First-principles data

Task: estimate the transition-state theory on rev-vdW-DF2//r²SCAN+rVV10 (no better than guessing on published processes) result for the initial uptake of tetrakis(dimethylamido)hafnium after the inhibitor butanal (100 Pa; a full layer wherever it stays) on bare W(110) compared with AlN(0001) terminated on its top Al atoms by NH2 (three sites in four) and NH3 (one site in four) (at 10 Pa precursor) (remark: this method missed its lab check on sticking probabilities; first steps on ideal surfaces, not a film's selectivity; this approach missed its lab check on selectivity; uptake on AlN is rough; uptake on W(110) may be too high).
Answer: base-10 logarithm of the uptake rate on W(110) relative to AlN at 150 °C -8.3, base-10 logarithm of the uptake rate on W(110) relative to AlN at 250 °C -7.2 and base-10 logarithm of the uptake rate on W(110) relative to AlN at 350 °C -6.4